Compound, Symmetry, System, Method, Remark, Result
BF2(NH3) + F⁻ channel of DEA to gaseous BF3(NH3), -, -, CCSD(T)//ωB97X-D3(BJ), not checked against measurements, thermochemical threshold at 0 K 4.07 eV
gas-phase reaction Rh(MeCp)(chd) → Rh(cyclo[CH2CHCHCHCHCH]) + cyclo[C(CH3)CHCH2CHCH], -, "chd: 1,3-cyclohexadiene", PBE0-D3(BJ), the same calculation in ωB97M-V missed its lab check on main-group barriers; the saddle lies below the separated products, "activation enthalpy at 298 K (one step) 288.5 kJ mol⁻¹; activation entropy ΔS‡ at 298 K, 1 bar, one step 2 J/(mol K)"
graphite(0001) slab, -, "one impact of a neutral 36 eV Ar atom, incident along the normal, aimed at a point 0.1 Å from the highest C atom, on a line that passes 0.10 Å from C at the top and 1.36 Å from C at the top, slab at 0 K, depths below the host's highest atom, negative above it", r2SCAN molecular dynamics, "one trajectory, not a mean", projectile d_NN (t = 1 fs) 3.42 Å; projectile d_NN (t = 5.9 fs) 2.77 Å; projectile d_NN (t = 10.9 fs) 2.14 Å; projectile d_NN (t = 16.2 fs) 1.59 Å; projectile d_NN (t = 21.7 fs) 1.37 Å; projectile d_NN (t = 24.6 fs) 1.47 Å
Cl substituting for Cu at the (112)[1-10] symmetric tilt grain boundary in θ-CuAl2, -, solute coverage 1.21 atoms/nm², r2SCAN + Landauer transport, this method missed its lab check on pure metals' clean boundaries; may include another fault beside the boundary; a lower structure may exist; may not be converged, increase in resistance-area product over the clean boundary 0.207 fΩ m²; areal resistance 0.795 fΩ m²; electron reflection coefficient R (mean) 44.1 %; Landauer conductance per unit area 0.5556 ×10¹⁵ S/m²
clean tungsten (110) surface, -, "reaction C4H9* + H2O → C4H10 + OH* at a full inhibitor layer of butanethiol (bound by BuSH → C4H9* + S* + ½ H2; 2.7 per nm²), 1.48 nm² periodic slab, gas held at 10 Pa", transition-state theory on rev-vdW-DF2//r2SCAN+rVV10, r2SCAN+rVV10 missed its lab check on layers' densities and losses; includes a rearrangement of the surface, "Arrhenius activation energy for reaction from the adsorbed state (250 °C) 0.82 eV; lg(k/s⁻¹) for the reaction starting from the adsorbed state, 250 °C 4.9"
bare Cu(111), -, "1-octanethiol adsorbed, 1.48 nm² cell", rev-vdW-DF2//r2SCAN+rVV10, this method missed its lab check on desorption, molecular adsorption energy (negative if bound) -1.28 eV
the gas-phase abstraction MoO2F2 + CH3 → MoO2F + CH3F, -, -, PBE0-D3(BJ)//ωB97X-D3(BJ), the same calculation in ωB97M-V missed its lab check on transition metals' reaction enthalpies, reaction enthalpy ΔH_r (298 K) 84.6 kJ mol⁻¹
"(Mg, Ge)-codoped w-AlN with Mg on 4.17% and Ge on 4.17% of cation sites", -, "zero external stress, random alloy modelled by one Al44Mg2Ge2N48 SQS, no domain walls", DFT (LDA), the same calculation in r2SCAN+rVV10 missed its lab check, "piezoelectric tensor component d33 6.0 pm/V; piezoelectric tensor component d31 -2.5 pm/V; piezoelectric tensor component d15 -3.3 pm/V; film piezoelectric modulus d33,f under substrate clamping, along c 4.45 pm/V"
diamond cubic Si, Fd-3m, "interstitial Be, net spin 0 μB at charge +2 and 1 μB at charge +1", HISS, this method missed its lab check, (+2/+1) double donor level above the valence band 0.55 eV; (+2/+1) double donor level below the conduction band 0.87 eV
layer of atomic N on the Al-terminated RuAl(100) surface, -, 9.8 N atoms per nm², r2SCAN+rVV10 on rescaled rev-vdW-DF2 geometries, the same calculation in rev-vdW-DF2 missed its lab check on pure metals, "mean adsorption energy per N atom (N taken from gaseous NH3 minus 3/2 H2, negative if exothermic) 0.16 eV"
InGaZnO4 (amorphous), -, "Ga atom (bonded to 4 O; 2.71 Å from the defect) at an O vacancy (charge +2; the missing O was bonded to 1 In and 2 Zn; nearest metals In at 2.2 Å, Zn at 2.4 Å, Zn at 2.5 Å, Ga at 2.7 Å and Ga at 2.8 Å)", LAK on r2SCAN geometries, such values missed their lab check; a learned potential made the glass, ⁷¹Ga quadrupolar coupling constant C_Q 25.2 MHz
Cl-atom loss on electron ionization of gaseous GaCl(PH3) (products: Ga(PH3)⁺ + Cl + 2 e⁻), -, -, B2GP-PLYP-D3(BJ)//ωB97X-D3(BJ), not checked against measurements, thermochemical threshold at 0 K 9.96 eV